Task: estimate the DFT-PBE result for HfTa3C2N2 (P3m1) (-1.6% uniaxial strain along [0001]).
Answer: density of states within about 0.2 eV of the Fermi energy 0.401 states/eV per atom, elastic strain energy 4.395 meV per atom and axial stress under uniaxial loading (tensile positive) -8.150 GPa

In experiments on unstrained Fe0.5Co0.5 (alloy), the ordered moment is 2.9 μB (for Fe, neutron diffraction).
Task: estimate the DFT-PBE result for CoFe (Cmmm) (-0.5% uniaxial strain along [001]).
Answer: density of states within about 0.2 eV of the Fermi energy 0.861 states/eV per atom, average band velocity magnitude at EF 3.601 10⁵ m/s, DOS spin polarization near EF -61.50 % and max. atomic spin moment ms 2.531 μB